Crystal  Symmetry  System  Functional  Local magnetic moment on Ru [μ_B]
W  Im-3m  solute Ru on the (110) surface, unreconstructed, with the step along [1-11], on the vicinal (5 4 -1) surface with terraces 11.6 Å wide, one Ru per 8.2 Å of step, with Ru in place of a step-edge W atom  r2SCAN+rVV10 on rescaled PBEsol geometries  0.0